antifluorite Be2B by PBEsol -> shear modulus 114 GPa, Young's modulus 273 GPa [measured: shear modulus = 123 GPa (ceramic, ultrasonic velocity)]
SrLa3BiSi3O13 (P21), temperature: 300 by Boltzmann equation in PET-MAD, on a structure that the potential relaxed and DFT didn't -> mean lattice thermal conductivity at 300 K by the Boltzmann equation in a learned potential 0.90 W/(m K), lattice thermal conductivity in its best direction at 300 K by the Boltzmann equation in a learned potential 0.95 W/(m K), lattice thermal conductivity in its worst direction at 300 K by the Boltzmann equation in a learned potential 0.82 W/(m K), ratio of the best direction's lattice thermal conductivity to the worst's at 300 K by the Boltzmann equation in a learned potential 1.17, mean lattice thermal conductivity with one isotope of each element at 300 K by the Boltzmann equation in a learned potential 0.91 W/(m K), mean width of the phonons, as a share of their frequency, at 300 K by the Boltzmann equation in a learned potential 5.45 %
LuSe2S (Cmcm) by r²SCAN+rVV10, from the Fermi surface -> mean plasma frequency 7.26 eV
Ag3CdIn4 (I4/mmm) by r²SCAN+rVV10 -> density 8.92 g/cm³, energy above competing phases 82 meV/atom, cohesive energy 2.64 eV/atom, states at Fermi level 0.30 per eV per atom
Pd12O6BrCl11 (C2), gap: own, wavelength: 193, period: 100, width: 30, height: 150 by r²SCAN, with independent particles -> film's refractive index n at 193 nm 1.96, film's extinction coefficient k at 193 nm 0.67
Ti2V5C4N3 (R-3m), (01-12) facet by r2SCAN -> surface energy 2.4 J/m2
TiSiO4 (I41/a) by r²SCAN+U -> density 4.36 g/cm³
NiH10As4O16 (P-1) by r²SCAN+U+rVV10 -> density 3.31 g/cm³, energy above competing phases 13 meV/atom
Ti2Nb3Co4CuGe5 (R3m) by r2SCAN -> bulk modulus 175 GPa
sphalerite (ZnS) by r²SCAN+rVV10 -> shear modulus 35 GPa, Young's modulus 93 GPa [measured: shear modulus = 31.5 GPa (sphalerite, 298 K), Young's modulus = 74 GPa (polycrystal, CVD, treated at high temperature and pressure)]
TiW6Re3 (P4/mmm) by r2SCAN -> volume 16 Å³/atom
WSi2N4 (P-6m2) by DD-RSH-CAM with spin-orbit coupling -> calculated band gap 3.0 eV
MgMnAl2O6 (R3), temperature: 300 by Boltzmann equation in PET-OMat, on a structure that the potential relaxed and DFT didn't -> share of the lattice thermal conductivity that is tunnelling between modes at 300 K by the Boltzmann equation in a learned potential 2.01 %, share of the heat-carrying phonons' scattering that is by four-phonon collisions at 300 K by the Boltzmann equation in a learned potential 3.2 %, free path beyond which half of the heat is carried at 300 K by the Boltzmann equation in a learned potential 40.0 nm, lattice thermal conductivity along a at 300 K by the Boltzmann equation in a learned potential 18.48 W/(m K), lattice thermal conductivity along b at 300 K by the Boltzmann equation in a learned potential 18.48 W/(m K), lattice thermal conductivity along c at 300 K by the Boltzmann equation in a learned potential 17.30 W/(m K)
CrZrV2O6 (R3) by r²SCAN, at 300 K with vibrations -> volume at 300 K with vibrations by r2SCAN 10.85 Å³ per atom
MgMo2B2 (P4/mbm) by r2SCAN -> magnetic moment 0.0 μB/atom
MgIn2GeAsP3 (Cm) by HSE06 -> magnetic moment 0.0 μB/atom